{"compound": "bare Ru(0001)", "system": "reaction [C5H14NSi]* + Ru(dmpd)2 → dmpd* + [C5H14NSi]Ru(dmpd)* (Ru(dmpd)2 = bis(2,4-dimethylpentadienyl)ruthenium) at a full inhibitor layer of (dimethylamino)trimethylsilane (bound by SiMe3(NMe2) → SiC5H14N* + ½ H2; 1.9 per nm²), 1.57 nm² cell, gas at 10 Pa", "method": "transition-state theory on optB88-vdW//r2SCAN+rVV10", "remark": "not checked against measurements; from a constrained structure, not a true saddle; the final products' energy is unknown; with estimated vibrations", "log10 of the net rate per site in s⁻¹, ignoring competing reactions (150 °C)": -33.7, "log10 of the net rate per site in s⁻¹, ignoring competing reactions (250 °C)": -27.8, "log10 of the net rate per site in s⁻¹, ignoring competing reactions (350 °C)": -23.7}
{"compound": "anatase TiO2 with 1 Y for Ti and 1 interstitial H in 8 formula units", "system": "lowest arrangement found, stress-free, space group P1, the ideal anatase cell's axes a ≤ b", "method": "DFT (LDA)", "remark": "not checked against measurements; the cell is polar, so this may be a frozen ferroelectric's response; includes local shifts around the defects", "ionic polarization from formal charges [μC/cm²]": 5.7}
{"compound": "amorphous In-Ga-Zn-O (In:Ga:Zn = 4:1:1)", "system": "In atom (neighbours O at 2.05, 2.12, 2.15, 2.15 and 2.19 Å; nearest metal In at 3.03 Å), defect-free, quenched sample 4", "method": "DFT-r2SCAN", "remark": "not checked against measurements; a learned potential made the glass", "initial-state In 1s binding-energy shift (relative to its element's mean in the defect-free film) [eV]": 0.08}
{"compound": "amorphous indium-gallium oxide (1:2 In:Ga)", "system": "O atom (bonded to 2 In and 1 Ga at 1.83 to 2.13 Å), defect-free, quenched sample 1", "method": "LAK on r2SCAN geometries", "remark": "such values missed their lab check; a learned potential made the glass", "quadrupole coupling C_Q of ¹⁷O [MHz]": 5.50}